Calculated properties

formula	symmetry	system	functional	remark	formation energy [eV]
europium platinum silicide EuPtSi	P2₁3	neutral Eu_Pt, 24-atom cell, μ_i = μ_i(pure element)	DFT-PBEsol	-	3.69
Pb₇S₃Se₄	C2/m	neutral v_S (site 2 of 2), 42-atom cell, μ_i = μ_i(pure element)	PET-OMat-S (machine-learned potential)	-	2.01
NaAuS₂O₈	P2₁/c	neutral Sᵢ, 48-atom cell, μ_i = μ_i(pure element)	DFT-PBEsol	-	1.57
intermetallic Sc₄Cu₂ZnAl	R3̄m	neutral v_Zn, 32-atom cell, μ_i = μ_i(pure element)	optB88-vdW	doubtful: it includes the strain energy of another functional's geometry	1.43
intermetallic MgPtNiAl	F4̄3m	neutral Al_Ni, 32-atom cell, μ_i = μ_i(pure element)	MACE-MPA-0 (machine-learned potential)	-	0.95
intermetallic CaIr₂Zn₄	I4/mmm	neutral v_Ir, 28-atom cell, μ_i = μ_i(pure element)	DFT-HSE06	doubtful: it includes the strain energy of another functional's geometry	1.99
TaNbMo4P6	P-6m2	neutral Mo-on-Ta antisite, 48-atom cell, from the pure elements	DFT-r2SCAN	-	0.48
InAlPAs	Pmm2	neutral v_Al (next to 4 As), 32-atom cell, μ_i = μ_i(pure element)	DFT-HSE06	doubtful: it includes the strain energy of another functional's geometry	4.82